Calculated properties

Compound & Symmetry & System & Method & Remark & Result \\
\hline
ordered LiGa$_{0.5}$Al$_{0.5}$O$_2$ & P2/m & P = 7.5 GPa & GGA-PBE & doubtful & harmonic mean of the directional hole effective masses 1.721 m₀ \\
Li$_7$HfO$_6$ & R3 & - & r²SCAN & - & density of states N(E) averaged over approximately E$_F$ ± 0.4 eV 0.393 states/eV per atom \\
SrCaRu2O6 & I-42m & +1% uniaxial strain along [100] & r²SCAN & - & density of states N(E) averaged over approximately E$_F$ ± 0.2 eV 0.779 states/eV per atom; E$_{strain}$ 0.426 meV/atom; applied uniaxial stress (σ > 0 for tension) 1.440 GPa \\
AlVO$_4$ & I4$_1$/a & - & GGA-PBEsol & without LO-TO splitting & highest phonon wavenumber at q = 0 (without LO–TO splitting) 826 1/cm \\
ordered Ba$_{0.5}$Sr$_{0.5}$F$_2$ & Pmn2$_1$ & [010]–[100] shear strain: +2.4% & GGA-PBE & - & E$_{strain}$ 0.791 meV/atom; stress in shear 0.615 GPa \\
ScIn$_2$GaO$_6$ & R3 & - & SevenNet-l3i5 (machine-learned potential) & - & lowest zone-center optical phonon frequency (negative if imaginary) 129.2 1/cm \\
HfMoN$_2$ & P-6m2 & (0001) biaxial strain, ε = +0.75% & PET-OMAD-S (machine-learned potential) & - & average volume per atom 10.6 A^3/atom \\
ThRh2 & P63/mmc & at 4.5 GPa & r²SCAN & - & density of states N(E) averaged over approximately E$_F$ ± 0.2 eV 0.243 states/eV per atom \\
orthorhombic Ta$_3$N$_5$ & - & (001) biaxial strain, ε = +0.8% & GGA-PBE & - & longest N bond length in the first coordination shell 2.286 angstrom; out-of-plane strain ε$_⊥$ for the (001) orientation -0.589 % \\
ordered Zr$_{0.5}$Ti$_{0.5}$N & R-3m & P = 5 GPa & GGA-PBEsol & - & density of states N(E) averaged over approximately E$_F$ ± 0.2 eV 0.393 states/eV per atom \\
rock salt SnP & Fm-3m & - & GGA-PBE & - & density of states N(E) averaged over approximately E$_F$ ± 0.2 eV 0.331 states/eV per atom; average Fermi velocity 13.51 10⁵ m/s \\
HfZrGeO$_6$ & P3m1 & - & GGA-PBE & - & ΔE$_f$ -2.54 eV atom⁻¹ \\